{"compound": "HfMoCN", "space_group": "P3m1", "system": "Na dopant on a Hf site, 1 in 9", "method": "PET-OMat-S (machine-learned potential)", "substitution energy [eV]": 3.2}
{"compound": "ZrSSe", "space_group": "Imma", "system": "Cl substituting for Se, 1 in 8", "method": "r2SCAN meta-GGA", "substitution energy [eV]": -0.8}
{"compound": "ordered Sn0.25Si0.75", "space_group": "P-6m2", "system": "In dopant on a Si site (next to 4 Si), 1 in 24", "method": "DFT (PBE)", "remark": "doubtful", "substitution energy [eV]": 0.5}
{"compound": "ordered Ge0.5Si0.5O2", "space_group": "Cmmm", "system": "Sb dopant on a Ge site, 1 in 4", "method": "DFT (PBEsol)", "substitution energy [eV]": 3.5}
{"compound": "ordered Si0.5Ge0.5", "space_group": "R3m", "system": "Al dopant on a Si site (next to 1 Ge and 3 Si), under +0.5% of biaxial strain in the (0001) plane ({111} on the underlying cubic axes), 1 in 16", "method": "r2SCAN meta-GGA", "remark": "doubtful", "substitution energy [eV]": 0.5}
{"compound": "PbSiC2", "space_group": "R3m", "system": "In dopant on a Pb site, under -1% of biaxial strain in the (0001) plane (on the ordered crystal's own axes), 1 in 7", "method": "DFT (PBE)", "remark": "doubtful", "substitution energy [eV]": -0.8}
{"compound": "CO2 (carbon dioxide)", "space_group": "P3121", "system": "Ga dopant on a C site, 1 in 9", "method": "PW91", "remark": "doubtful: it includes the strain energy of another functional's geometry", "substitution energy [eV]": -1.1}
{"compound": "ordered HfS0.5Se1.5", "space_group": "P3m1", "system": "As dopant on a S site, 1 in 4", "method": "PBE+D3(BJ)", "substitution energy [eV]": 2.6}
{"compound": "Ti3VSi2Ge2", "space_group": "Pmmm", "system": "Al dopant on a Ge site, 1 in 8", "method": "DFT (PBE)", "substitution energy [eV]": 0.1}
{"compound": "ordered Ga0.6Al0.4Sb", "space_group": "Cm", "system": "Cd dopant on a Ga site (site 2 of 3), 1 in 9", "method": "DFT (PBEsol)", "substitution energy [eV]": 0.5}
{"compound": "Cd4Mg2S3Se3", "space_group": "P-3m1", "system": "I dopant on a S site (next to 6 Mg), 1 in 9", "method": "MACE-MPA-0 (machine-learned potential)", "substitution energy [eV]": 1.0}
{"compound": "Mg2Zn3Te5", "space_group": "R3m", "system": "As substituting for Te (site 4 of 5), 1 in 20", "method": "DFT (PBEsol)", "substitution energy [eV]": 1.7}